Computed values

compound & space group & case & functional & remark & result \\
\hline
gas-phase dissociative ionization e⁻ + PdCpF → PdCp⁺ + F + 2 e⁻ & - & - & B2GP-PLYP-D3(BJ)//ωB97X-D3(BJ) & not checked against measurements; a ground state's spin is unsure & thermochemical threshold at 0 K 10.47 eV \\
gaseous Ru(C6H6) & - & name: (benzene)ruthenium & ωB97M-V//ωB97X-D3(BJ) & not checked against measurements & vertical ionisation energy (VIE) 6.17 eV; first adiabatic ionization energy 6.14 eV; E(neutral) − E(anion) with both at the neutral equilibrium geometry 0.21 eV; first VDE of the corresponding monoanion 0.21 eV \\
aqueous oxidation of the Si-Si bond of SiHF-Si on an edge of a ten-atom cage cut from silicon and capped with H, as on a (100) face (a cluster model of silicon) by peracetic acid & - & microsolvated by 3 additional H2O, c(etchant) = 1 mol/L, oxidation in multiple steps & ωB97M-V/SMD//B3LYP-D4 & this method missed its lab check; a structure keeps a stray imaginary mode & electronic energy of the second transition state relative to the separated reactants (Si-O forms, Si-Si breaks, O-O breaks and 2 H transfers) 8.6 kJ/mol \\
amorphous In-Ga-Zn oxide (In:Ga:Zn = 2:2:1) & - & O atom (of a hydroxyl; neighbours Zn at 2.00 Å (which has 4 O), In at 2.18 Å (6 O); H at 0.976 Å; 0.98 Å from the defect) at interstitial H (charge +1; as a hydroxyl; nearest metals Zn at 2.4 Å, Zn at 2.4 Å, In at 2.7 Å, In at 3.4 Å and Ga at 3.5 Å) & HSE06 ΔSCF on r2SCAN geometries & a learned potential made the glass; without the cell's charged background, about 0.2 eV higher per unit of positive charge & ΔBE(O 1s) relative to the O mean in the defect-free film 1.24 eV \\
tetragonal rutile stannic oxide & - & erbium replacing tin, q = -1, w/o free-carrier scattering, directional avg. & r2SCAN + T-matrix and Boltzmann transport & this method missed its lab check on dopants that give free carriers; the defect's scattering is probably a little low & defect concentration at which κ_latt(300 K) is 10% below its defect-free value 2.7e+19 cm^-3; defect concentration at which κ_latt(300 K) is 50% below its defect-free value 4.6e+20 cm^-3 \\
the reaction CHC* → CH* + C* on Si-terminated C54-TiSi2(111) & - & - & RPBE//rev-vdW-DF2 & not checked against measurements; the surface itself rearranges & reaction energy at infinite separation of the adsorbed species -0.24 eV \\
surface reaction NbBr(ads) → Nb(ads) + Br(ads) on Si-terminated NbSi2(10-12) & - & - & rev-vdW-DF2 & - & transition-state Nb–Br bond length for the bond being broken 3.50 Å; ν_imag of the transition state (magnitude, slab frozen) 78 cm^-1; transition-state net Bader charge of the adsorbate 0.16 e; ΔZPE‡ (forward) -0.01 eV \\
amorphous In-Ga oxide (In:Ga = 1:1) & - & In atom (bonded to 5 O; 2.50 Å from the defect) at an O vacancy (charge +2; the missing O was bonded to 4 In; nearest metals In at 2.1 Å, In at 2.2 Å, In at 2.5 Å, In at 2.7 Å and Ga at 3.7 Å) & DFT (r2SCAN) & not checked against measurements; a learned potential made the glass; without the cell's charged background, about 0.2 eV higher per unit of positive charge; with the core hole its sign may differ & initial-state chemical shift of the In 1s binding energy from its mean in the defect-free film -0.10 eV; initial-state ΔBE(In 1s) vs. the same atom without the defect -0.09 eV \\
vanadium disilicide & P6222 & freestanding 0.84 nm thick membrane with (0001) surface orientation, made, thickness of 4 atomic planes & PBEsol on rescaled r2SCAN geometries & - & g(EF), electronic density of states per atom at the Fermi level 0.679 states/(eV atom) \\
the gas-phase dissociative ionization e⁻ + HMe-amd → CH3NHCNCH3⁺ + CH3 + 2 e⁻ & - & parent molecule: N,N'-dimethylacetamidine & r2SCAN-D4//ωB97X-D3(BJ) & - & thermochemical threshold at 0 K 9.30 eV \\
a-In–Ga–Zn–O with cation ratio In:Ga:Zn = 10:1:1 & - & O atom (bonded to 3 In and 1 Zn; 2.44 Å from the defect) at interstitial H (charge +1; as a hydroxyl; nearest metals Zn at 2.2 Å, In at 2.5 Å, In at 2.6 Å, In at 2.7 Å and In at 2.9 Å) & DFT (r2SCAN) & such values missed their lab check; a learned potential made the glass & C_Q (e²qQ/h) of ¹⁷O 3.04 MHz; ηQ 0.40 \\
the gas-phase ligand exchange MoO2F2 + Al(C2H5)3 → MoO2(C2H5)F + Al(C2H5)2F & - & - & CCSD(T)//ωB97X-D3(BJ) & not checked against measurements & enthalpy of reaction at 298 K -97.8 kJ/mol \\
Mo_4 cluster on α-cristobalite SiO2(101) (4.9 Si-H/nm²) & - & most stable cluster geometry obtained, surface reaction not included & r2SCAN+rVV10 & this method missed its lab check; rests on an intact structure that is metastable against reacting with the surface; the heaped form may be barely stable, or a saddle & binding energy per atom relative to isolated adatoms (positive = bound) 2.12 eV; energy required to detach a single atom from the cluster onto the bare surface as an isolated adatom 4.16 eV; energy per atom relative to the bulk metal 3.63 eV; average binding energy per atom of the supported cluster, free-atom reference (positive = bound) 2.36 eV; energy required to break up into separate 2- and 2-atom clusters on the surface 3.39 eV \\
initially bare Al(111), after adsorbing 4.8 Cl per nm² & - & 0.83 nm² cell & rev-vdW-DF2//r2SCAN+rVV10 & a rebuilt layer, which a real surface needn't reach; r2SCAN+rVV10 missed its lab check on level shifts & work function 5.27 eV; shift in work function (ΔΦ) caused by the surface modification 1.03 eV \\
the gas-phase dissociative ionization e⁻ + Co(allyl)(CO)3 → Co(CO)3⁺ + allyl + 2 e⁻ & - & - & r2SCAN-D4//ωB97X-D3(BJ) & not checked against measurements; the double hybrid and the other functionals disagree & thermochemical threshold at 0 K 10.21 eV \\
dimer-reconstructed Si(100)-(2×1) surface with each dimer atom capped by one H & - & etch step F2(g) → F (on a further Si and a further Si) + F (on the site's own Si), with the surface's Si-Si parted (the first reaction of F2 near the Si-Si dimer bond of (*Ge)2(*SiH)SiH; Ge in place of two of the site's Si neighbours), 1.18 nm² slab cell & HSE06-D3(BJ)//r2SCAN+rVV10 & not checked against measurements & product energy with respect to the separated reactants -5.86 eV \\